{"formula": "CaYMgTaO6", "sg": "No. 7", "case": "(010)-oriented surface, against: SiC", "xc": "HSE06, as a correction to r²SCAN", "remark": "about 0.4 eV more on a face of like energy", "ionisation potential at the HSE06 level [eV]": 7.75, "depth of the HSE06 conduction band minimum below the vacuum level [eV]": 1.72}
{"formula": "LaReO4(CO3)", "sg": "Pca21", "xc": "HSE", "calculated smallest valence-to-conduction band separation at the same k-point [eV]": 4.84}